Task: estimate the DFT-r2SCAN result for hexagonal SrAl₃ (space group P6₃/mmc).
Answer: E_form -0.23 eV/atom

Task: estimate the DFT-PBEsol result for orthorhombic NbPt₂ (space group Immm).
Answer: E_form -0.73 eV/atom